First-principles data

formula & symmetry & case & method & result \\
\hline
Mg$_2$PbZnS$_4$ & P3m1 & on the lattice of Mg2HgZnS4 & HSE06 & computed smallest direct gap 2.479 eV; hole mass (harmonic mean over directions) 1.235 m_e \\
RbNbI5Cl & P1 & - & GW (G0W0@r2SCAN) & computed smallest direct gap 1.688 eV \\
C$_{10}$H$_{10}$O$_4$Te$_2$ & P-1 & - & SG4 & computed smallest direct gap 2.652 eV \\
C$_{20}$H$_{14}$N$_2$O$_8$ & P-1 & at 4 GPa & DD-RSH-CAM & computed smallest direct gap 3.762 eV \\